Calculated properties

Crystal	Symmetry	Functional	Share of the time for which Ce's 4f shell is empty, in the Kondo model [%]	Log10 of the Kondo temperature in K	Mean strength of the 4f shell's mixing over the 3 eV below the Fermi level [meV]
Ce2BiN2	I4/mmm	GGA-PBEsol	50	4.3	467